Simulation summary

According to r2SCAN+rVV10, the band of the bend of OH bonded to two Zn (mixed with the Mo-O stretch of O bonded to Ga and Mo; the 2nd highest in wavenumber of 3 such; one mode per cell) at the reacting site before the step O-MoO2Cl* + H2O → O-MoO2(OH)* + HCl (earlier: MoO2Cl2 binds at O-H and loses Cl as HCl) on amorphous InGaZnO$_4$ surface with 6.9 OH groups per nm² (cell area 1.2 nm²) (remark: one small patch, and a learned potential made the glass) has a share of the named motion in the band of 64 %.
At the RPBE on PBEsol geometries level, Mo on Ta's site at the ⟨100⟩ edge dislocation in Ta [Im-3m] (Burgers vector ⟨100⟩, line along ⟨011⟩, glide plane (011), one defect per 9.3 Å of line) (remark: the same calculation in r2SCAN missed its lab check) shows a binding energy to the dislocation (positive if they attract) of 0.21 eV.
According to ωB97M-V//ωB97X-D3(BJ), gaseous RhCp(CO)(thf) (name: carbonyl(cyclopentadienyl)(tetrahydrofuran)rhodium) has a Rh 4d share of the orbital emptied by vertical ionization of 50 %, a C 2p share of the orbital emptied by vertical ionization of 43 %, a O 2p share of the orbital emptied by vertical ionization of 4 % and a root-mean-square radius of the orbital emptied by vertical ionization of 1.9 Å.
According to PBEsol on HSE06 geometries, Ti on In's site next to Zn on In's site in bixbyite In2O3 [Ia-3] (charge +1, spin 1/2, on the In site with 6 O at a mean 2.19 Å and the In site with 6 O at a mean 2.19 Å, about C1 symmetry, nucleus: Ti with 6 O at 1.88 to 2.16 Å, part of the defect, 5.7 Å from the atom with the most spin) (remark: a lower, rearranged state exists) has a net spin on the atom (in its Voronoi cell) of -0.002 electrons.
According to r2SCAN+rVV10, a C atom (in C3H7O; bonded to 3 H and C; one of 2 alike) of reacted iPrOH (split into C3H7O (on Ti) and H (on Ti)) on bare Ti(0001) surface (adsorption density 0.84 nm⁻²) (remark: other products may be lower) has a bond length C-H of 1.09 Å, a bond length C-C of 1.51 Å and a height above the adsorbate-free surface's top heavy atom of 3.4 Å.
According to transition-state theory on rev-vdW-DF2//r2SCAN+rVV10, the reaction H* + H* → H2(g) (recombinative desorption) at two bonded surface atoms (Ga-H and N-H) on otherwise clean GaN(10-10) slab with a single Si atom in the nearest like top site that has no bond to the site (1.32 nm² surface cell) (remark: r2SCAN+rVV10 missed its lab check on barriers) has a log10 of the rate constant of crossing the barrier in s⁻¹ (700 °C) of 1.6, a log10 of the rate constant of crossing the barrier in s⁻¹ (900 °C) of 3.6 and a log10 of the rate constant of crossing the barrier in s⁻¹ (1100 °C) of 5.1.
At the optB88-vdW on rev-vdW-DF2 geometries level, an ordered monolayer of the phosphonic acid C11H23O3P (R-PO(OH)2 → RPO3H* + H*, R = undec-10-enyl, H* on a surface anion) on uncoated AlN(10-10) substrate (2.59 molecules/nm², 2 per cell) (remark: not checked against measurements; protons moved, so the layer isn't quite the equation's product) shows a reaction energy per molecule (from the uncoated surface and the gas, negative if favourable) of -7.72 eV.
According to DFT-HSE06, a defect pair of substitutional Al on the Hf site and substitutional Ti on the Hf site (AlHf–TiHf) in orthorhombic HfO$_2$ [Pca2$_1$] (charge 0, spin 1/2, about C1 symmetry, nucleus: O with 1 Al at 1.88 Å, 1 Hf at 2.23 Å and 1 Ti at 2.70 Å, with the most spin) (remark: a lower, rearranged state exists; the electron may be partly the host's own) has a principal ¹⁷O hyperfine value (smallest in size) of 64.2 MHz, a principal ¹⁷O hyperfine value (middle in size) of 65.0 MHz, a principal ¹⁷O hyperfine value (largest in size) of -276 MHz and a core-polarization part of the isotropic ¹⁷O hyperfine coupling of 97.6 MHz.
According to transition-state theory on PBEsol with r2SCAN+rVV10's prefactor, Ni/Ag(100) (single adatom) (remark: the same calculation in r2SCAN+rVV10 missed its lab check on barriers) has a rate per path of hopping in the easiest direction (25 °C) of 0.00021 s⁻¹, a rate per path of hopping in the easiest direction (100 °C) of 0.40 s⁻¹, a rate per path of hopping in the easiest direction (250 °C) of 2200 s⁻¹ and a rate per path of hopping in the easiest direction (400 °C) of 260000 s⁻¹.
According to DFT-HSE06, an added F atom (bonded to 2 Ga at 1.84 to 2.03 Å with an angle of 136°; 1.7 Å into the amorphous InGa3Zn2O8 from the interface) at an O vacancy with added 2 F (charge 0; 1.4 Å into the amorphous InGa3Zn2O8 from the interface) in a stack of amorphous HfO2 on amorphous InGa3Zn2O8 (remark: one small model of the interface; includes a wider rearrangement of the stack) has an intrinsic-atomic-orbital (IAO) charge of F (ground state) of -0.48 e.
According to r2SCAN on r2SCAN+rVV10 geometries, a surface C atom (bonded to H and 3 C; 0.1 Å above the adsorbate-free surface's top heavy atom) beside reacted EtOH (split into C2H5O (on C) and H (on C)) on clean diamond C(100)(2×1), symmetric-dimer reconstruction (adsorption density 0.99 nm⁻²) (remark: other products may be lower) has a Bader charge of C (ground state) of 0.03 e and a Bader charge of C (with the core hole, counting its charge) of -0.98 e.
According to DFT-r2SCAN, substitutional Y on the Al site (Y$_{Al}$) in hexagonal V$_2$AlC [P6$_3$/mmc] (remark: not checked against measurements) has a solution energy (against bulk Y and bulk Al) of 2.33 eV.
According to r2SCAN with semicore states, an O atom (bonded to 2 In and 2 Zn at 1.90 to 2.15 Å) in amorphous phase of In-Ga-Zn-O with 5:1:3 cation stoichiometry (quenched, defect-free, sample ID 6) (remark: such values missed their lab check; a learned potential made the glass) has a quadrupole coupling C_Q of ¹⁷O of -1.90 MHz.
At the DFT-HSE06 level, a Ga antisite on the P site (GaP) in cubic GaP (overall spin moment 3 μB when the defect charge is +1, 2 μB when it is 0) (remark: the spin is unsure; such barriers missed their lab check, and real ones can be far lower) shows a Marcus capture barrier (electron capture at charge +1) of 1.87 eV, a classical capture barrier from the configuration-coordinate curves (hole capture at charge 0) of 0.03 eV and a Marcus capture barrier (hole capture at charge 0) of 0.02 eV.
According to RPBE ΔSCF on r2SCAN+rVV10 geometries, a Cl atom (in Cl3Si; bonded to Si, and to Pd of the surface) of reacted SiHCl3 (split into Cl3Si (on Pd) and H (on Pd)) on bare Pd(111) surface (adsorption density 0.95 nm⁻²) (remark: its lab check passed, but had no case like this; other products may be lower) has a core-level Cl 2p3/2 binding energy (from the Fermi level, calibrated to one measured line) of 198.23 eV.
According to optB86b-vdW on r2SCAN geometries, substitutional Sn on the W site (SnW) in cubic WN [Pm-3m] (chemical potentials bounded by the elemental phases or spontaneous vacancy formation, competing compounds not considered) (remark: not checked against measurements) has a solution energy (W-rich, Sn from bulk Sn) of 4.18 eV and a solution energy (N-rich, Sn from bulk Sn) of 3.09 eV.